Simulation summary

Q: What does PET-MAD (on structures that it relaxed, not DFT) give for the (111) intermetallic NaLi2Au surface (No. 225)?
A: The dissociative adsorption barrier of gas-phase NH3 (MLIP, on MLIP-relaxed structures) is 0.53 eV and the ΔE‡(NH3* dissociation, MLIP//MLIP) is 1.08 eV.

Task: estimate the PET-MAD (on structures that it relaxed, not DFT) result for the (100) B2 GdCu surface.
Answer: dissociative adsorption barrier of gas-phase NH3 (MLIP, on MLIP-relaxed structures) 0.00 eV and ΔE‡(NH3* dissociation, MLIP//MLIP) 0.33 eV